Simulation summary

| compound | symmetry | case | theory | remark | tensile surface stress τ averaged over in-plane directions [N/m] |
|---|---|---|---|---|---|
| Bi2In2Te5 | P-3m1 | (10-11) surface, ending in Te over Te, Bi, In and Te | r²SCAN+rVV10 | - | 0.2 |
| Y4PtS2 | Cmcm | (001) surface, ending in half a plane of YPt over Y | r2SCAN meta-GGA | - | -0.2 |
| Cu2HgSnTe2S2 (100) | #5 | half a layer of Cu termination above Te | r²SCAN+rVV10 | - | 0.1 |
| BiIn3Te2 (bismuth indium telluride) | #139 | (110) surface, BiIn3Te2 termination above BiIn3Te2 | r²SCAN+rVV10 | - | 0.8 |
| ordered HgSe0.5S0.5 (001) | #122 | half a layer of Hg termination above SeS | r²SCAN+rVV10 | - | 0.3 |
| Li3RhH6 (lithium rhodium hydride) | #62 | (100) surface, Li termination above LiH2 | r2SCAN meta-GGA | - | 0.3 |
| intermetallic PtZn2Ga (10-10) | #194 | half a layer of Ga termination above PtZn2 | r2SCAN meta-GGA | - | 1.9 |
| Ca3Mg2Cu2As4 (calcium magnesium copper arsenide) | #164 | (0001) surface, Mg termination above As | r2SCAN meta-GGA | - | 0.7 |
| MoGe2 | Pnma | (102) surface, ending in Ge over Ge and Ge | r2SCAN meta-GGA | - | 2.5 |
| intermetallic Ta8Fe (100) | #139 | 3 Ta termination above Ta2Fe | r2SCAN meta-GGA | - | 2.6 |
| MnPd5S (manganese palladium sulfide) | #123 | (100) surface, half a layer of MnPd2 termination above Pd3S | r2SCAN meta-GGA | - | 1.3 |
| intermetallic CsK2 (10-11) | #194 | half a layer of K termination above 2 K | r2SCAN meta-GGA | - | 0.1 |
| yttrium tantalate (11-1) | #14 | O termination above O and O | r2SCAN meta-GGA | - | 1.3 |
| ScPdSi (scandium palladium silicide) | #62 | (001) surface, Sc termination above Si | r2SCAN meta-GGA | - | 1.4 |
| silver metagermanate (110) | #36 | Ag termination above O | r2SCAN meta-GGA | - | -0.5 |
| intermetallic ScTaRu2 (100) | #123 | half a layer of Ru termination above ScTa | r2SCAN meta-GGA | - | 2.2 |
| hexagonal ZrO | P-62m | (10-11) surface, ending in O over Zr | r2SCAN meta-GGA | - | 1.8 |
| NaCl-type praseodymium monoxide (111) | - | half a layer of Pr termination above O | r2SCAN meta-GGA | - | 0.0 |
| β-K2SO4-type rubidium tetrabromozincate (001) | - | Rb termination above 2 Br | r²SCAN+rVV10 | - | 0.0 |
| chromium arsenide (10-11) | #194 | half a layer of Cr termination above As | r2SCAN meta-GGA | - | 0.3 |
| MgGa2 | P63/mmc | (10-12) surface, ending in Ga over Ga and 2 Mg | r2SCAN meta-GGA | - | 0.9 |
| KZnAs (potassium zinc arsenide) | #194 | (0001) surface, half a layer of K termination above ZnAs | r²SCAN+rVV10 | The ionisation energy lies outside the usual range, so it may be wrong | -0.1 |
| germanium difluoride (101) | #19 | Ge termination above F | r²SCAN+rVV10 | - | 0.1 |
| Tb2FeGa8 | P4/mmm | (101) surface, ending in half a plane of Ga over Ga and Tb | r2SCAN meta-GGA | - | 1.3 |
| intermetallic Ca3Ag3Al (100) | #12 | CaAl termination above Ag | r2SCAN meta-GGA | - | 0.5 |
| SRO (110) | #20 | Sr termination above O | r2SCAN meta-GGA | - | -0.1 |
| Hg2GeO4 (100) | #70 | 2 O termination above Hg2Ge | r2SCAN meta-GGA | - | -0.3 |
| CdZn4Se4S | Imm2 | (010) surface, ending in Zn over Se, Se, Zn and CdS | r2SCAN meta-GGA | - | 0.1 |
| intermetallic Ni3Cu (001) | #12 | half a layer of Cu termination above Ni | r2SCAN meta-GGA | - | 1.7 |
| intermetallic Pr2Tl (010) | #59 | Pr termination above Pr2Tl2 | r2SCAN meta-GGA | - | 0.8 |
| Bi3AsSe3 | P21/m | (10-1) surface, ending in Se over Se and Bi | r²SCAN+rVV10 | - | 0.4 |
| Yb2Ru2O7 | Fd-3m | (100) surface, ending in half a plane of Yb2Ru2 over O | r2SCAN meta-GGA | - | -1.4 |